DFT results

According to HSE06, a substitutional S impurity at the O site in wurtzite zinc(II) oxide (charge +1, spin 1/2, about C1 symmetry, nucleus: Zn with 3 O at 1.95 to 1.96 Å and 1 S at 2.26 Å, 2.26 Å from the atom with the most spin) (remark: this charge is never the stable one; not fully relaxed; probably depends on the cell's size; sensitive to the k-mesh; the isotropic part lacks core polarization) has a ⁶⁷Zn HFC tensor eigenvalue of least magnitude of -8.72 MHz, a ⁶⁷Zn HFC tensor eigenvalue of intermediate magnitude of -9.45 MHz and a ⁶⁷Zn principal hyperfine coupling constant (largest in magnitude) of -12.5 MHz. At the HSE06 level, Zn on B's site in BN (F-43m) (charge 0, spin 1/2, about C3v symmetry, nucleus: Zn with 4 N at 1.80 to 1.86 Å, part of the defect, 1.86 Å from the atom with the most spin) (remark: the isotropic part lacks core polarization) shows a ⁶⁷Zn HFC tensor eigenvalue of least magnitude of -13.4 MHz, a ⁶⁷Zn HFC tensor eigenvalue of intermediate magnitude of -67.4 MHz and a ⁶⁷Zn principal hyperfine coupling constant (largest in magnitude) of -67.4 MHz. According to HSE06, a substitutional Y impurity at the Al site neighboring a substitutional Zn impurity at the Al site in α-aluminium oxide (charge +1, spin 1, about C1 symmetry, nucleus: Zn with 4 O at 1.87 to 2.05 Å, part of the defect, 2.51 Å from the atom with the most spin) (remark: the isotropic part lacks core polarization) has a ⁶⁷Zn HFC tensor eigenvalue of least magnitude of -10.5 MHz, a ⁶⁷Zn HFC tensor eigenvalue of intermediate magnitude of -11.0 MHz and a ⁶⁷Zn principal hyperfine coupling constant (largest in magnitude) of -13.2 MHz.